{"compound": "zirconium germanate (ZrGeO4)", "space_group": "P21/c", "method": "rigid-ion Morse (force field)", "frequency of the lowest Γ-point optical mode (negative values denote imaginary frequencies) [cm^-1]": 166.2}
{"compound": "Ag2Pd7Sn3", "space_group": "P3m1", "method": "MACE-MPA-0 (machine-learned potential)", "frequency of the lowest Γ-point optical mode (negative values denote imaginary frequencies) [cm^-1]": 31.34}
{"compound": "ordered AlP0.4As0.6", "space_group": "I-4m2", "system": "uniaxial [100] strain of -2%", "method": "PBEsol", "frequency of the lowest Γ-point optical mode (negative values denote imaginary frequencies) [cm^-1]": 72.50, "ε_∞ (isotropic average)": 9.020, "n_∞ (orientational average)": 3.003}
{"compound": "IrCo3Si4", "space_group": "R3", "system": "-1% uniaxial strain along [0001]", "method": "r2SCAN", "frequency of the lowest Γ-point optical mode (negative values denote imaginary frequencies) [cm^-1]": 150.4}
{"compound": "AsGa6P5", "space_group": "P3m1", "method": "PBEsol", "frequency of the lowest Γ-point optical mode (negative values denote imaginary frequencies) [cm^-1]": 46.09}
{"compound": "GeMgNa2O4", "space_group": "Pmm2", "method": "MACE-MPA-0 (machine-learned potential)", "frequency of the lowest Γ-point optical mode (negative values denote imaginary frequencies) [cm^-1]": -287.2}
{"compound": "Hg4ZnSe5", "space_group": "I-4m2", "method": "Stillinger-Weber (force field)", "frequency of the lowest Γ-point optical mode (negative values denote imaginary frequencies) [cm^-1]": 34.48}
{"compound": "Nb4O5S3", "system": "sheet", "method": "PET-OMat-S (machine-learned potential)", "frequency of the lowest Γ-point optical mode (negative values denote imaginary frequencies) [cm^-1]": 108.2}